{"compound": "Pt4Cu3Zn", "space_group": "I4/mmm", "method": "r2SCAN", "Bader volume averaged over Pt sites [Å3]": 17.2, "Bader volume averaged over Cu sites [Å3]": 10.1, "Bader volume averaged over Zn sites [Å3]": 9.8}
{"compound": "rhombohedral Tl2RaS2", "space_group": "R-3m", "method": "r2SCAN+rVV10", "Bader volume averaged over Tl sites [Å3]": 31.7, "Bader volume averaged over Ra sites [Å3]": 30.9, "Bader volume averaged over S sites [Å3]": 32.8}
{"compound": "cubic HfO2", "method": "r2SCAN", "Bader volume averaged over Hf sites [Å3]": 9.6, "Bader volume averaged over O sites [Å3]": 11.4}
{"compound": "orthorhombic ZrSnSe4", "space_group": "Imm2", "method": "r2SCAN+rVV10", "Bader volume averaged over Zr sites [Å3]": 13.4, "Bader volume averaged over Sn sites [Å3]": 26.4, "Bader volume averaged over Se sites [Å3]": 29.8}